Calculations on amorphous 79.5SiO2·20.5Y2O3 with r²SCAN (remark: a learned potential made the glass) yield a formation energy E_f of -3.203 eV atom⁻¹.
With r²SCAN, we obtain for amorphous Sr39Si32Al29 oxide (remark: a learned potential made the glass) a formation energy E_f of -3.176 eV atom⁻¹.
With r²SCAN, we obtain for amorphous Si59Y41 oxide (remark: a learned potential made the glass) a formation energy E_f of -3.283 eV atom⁻¹.
With r²SCAN+D3, we obtain for a-As16Sb13Te11.4S59.6 (remark: a learned potential made the glass) a formation energy E_f of -0.054 eV atom⁻¹.
With r²SCAN+D3, we obtain for amorphous As18Si5Se63.9Te13.1 (remark: a learned potential made the glass) a formation energy E_f of -0.041 eV atom⁻¹.
Calculations on amorphous Sb25Ge17Si10S48 with r²SCAN+D3 (remark: a learned potential made the glass) yield a formation energy E_f of -0.267 eV atom⁻¹.
With r²SCAN, we obtain for a-La0.59Si0.41O1.157N0.365 (remark: a learned potential made the glass) a formation energy E_f of -2.918 eV atom⁻¹.
With r²SCAN, we obtain for amorphous 91.3SiO2·8.7Al2O3 (remark: a learned potential made the glass) a formation energy E_f of -2.918 eV atom⁻¹.
With r²SCAN, we obtain for amorphous 87.1SiO2·7.5Ta2O5·5.4TiO2 (remark: a learned potential made the glass) a formation energy E_f of -2.912 eV atom⁻¹.
With r²SCAN, we obtain for amorphous Si68Al21Ta11 oxide (remark: a learned potential made the glass) a formation energy E_f of -2.937 eV atom⁻¹.
With r²SCAN, we obtain for non-crystalline Si0.77Al0.23OxNy (N/(N+O) = 0.14) (remark: a learned potential made the glass) a formation energy E_f of -2.623 eV atom⁻¹.
Calculations on amorphous 84.4SiO2·11.6Al2O3·4Ta2O5 with r²SCAN (remark: a learned potential made the glass) yield a formation energy E_f of -2.938 eV atom⁻¹.
Calculations on a-Si0.39Al0.37La0.24O0.938N0.505 with r²SCAN (remark: a learned potential made the glass) yield a formation energy E_f of -2.500 eV atom⁻¹.
Calculations on a-Si0.94Al0.06O1.743N0.152 with r²SCAN (remark: a learned potential made the glass) yield a formation energy E_f of -2.720 eV atom⁻¹.
With r²SCAN, we obtain for amorphous Si64Sr29Ti7 oxynitride with 30% N (remark: a learned potential made the glass) a formation energy E_f of -2.462 eV atom⁻¹.
Calculations on amorphous Y43Si41Al16 oxide with r²SCAN (remark: a learned potential made the glass) yield a formation energy E_f of -3.345 eV atom⁻¹.
With r²SCAN, we obtain for amorphous 45.2Al2O3·41.3SiO2·13.5Y2O3 (remark: a learned potential made the glass) a formation energy E_f of -3.187 eV atom⁻¹.
With r²SCAN+D3, we obtain for a-Ge5Sb24Te17.8Se53.2 (remark: a learned potential made the glass) a formation energy E_f of -0.107 eV atom⁻¹.
With r²SCAN, we obtain for a-Si0.54La0.46O0.904N0.578 (remark: a learned potential made the glass) a formation energy E_f of -2.541 eV atom⁻¹.
Calculations on amorphous Ge17Sb5Te61.6Se16.4 with r²SCAN+D3 (remark: a learned potential made the glass) yield a formation energy E_f of 0.013 eV atom⁻¹.
Calculations on a-Si15As25Te22.2Se37.8 with r²SCAN+D3 (remark: a learned potential made the glass) yield a formation energy E_f of -0.103 eV atom⁻¹.
With r²SCAN+D3, we obtain for amorphous As26Ge15Te59 (remark: a learned potential made the glass) a formation energy E_f of 0.077 eV atom⁻¹.
Calculations on a-Si0.38Sc0.27Ta0.27Al0.08O1.354N0.404 with r²SCAN (remark: a learned potential made the glass) yield a formation energy E_f of -2.642 eV atom⁻¹.
With r²SCAN, we obtain for a-Si0.82La0.11Mg0.07O1.228N0.431 (remark: a learned potential made the glass) a formation energy E_f of -2.443 eV atom⁻¹.
With r²SCAN, we obtain for amorphous 50Al2O3·46.2SiO2·3.8Ta2O5 (remark: a learned potential made the glass) a formation energy E_f of -3.028 eV atom⁻¹.
Calculations on amorphous Si80Ta20 oxynitride with 10% N with r²SCAN (remark: a learned potential made the glass) yield a formation energy E_f of -2.688 eV atom⁻¹.
Calculations on a-Ge36As8Sb16Te40 with r²SCAN+D3 (remark: a learned potential made the glass) yield a formation energy E_f of 0.064 eV atom⁻¹.
Calculations on amorphous 71.8SiO2·18.6Ta2O5·9.6Sc2O3 with r²SCAN (remark: a learned potential made the glass) yield a formation energy E_f of -3.012 eV atom⁻¹.
Calculations on amorphous Si58Y42 oxynitride with 9% N with r²SCAN (remark: a learned potential made the glass) yield a formation energy E_f of -3.105 eV atom⁻¹.
Calculations on amorphous Sb23Ge6Se48.3Te22.7 with r²SCAN+D3 (remark: a learned potential made the glass) yield a formation energy E_f of -0.099 eV atom⁻¹.
With r²SCAN, we obtain for amorphous Si87Al13 oxynitride with 19% N (remark: a learned potential made the glass) a formation energy E_f of -2.490 eV atom⁻¹.
With r²SCAN, we obtain for amorphous 34.3Al2O3·57.1SiO2·8.6La2O3 (remark: a learned potential made the glass) a formation energy E_f of -3.121 eV atom⁻¹.